DFT results

SiSSe (#156); DFT (LDA); GH: 31.31 GPa; E_VRH: 76.41 GPa; stiffness matrix element C11: 192.8 GPa; stiffness matrix element C12: 44.97 GPa; stiffness matrix element C13: 11.19 GPa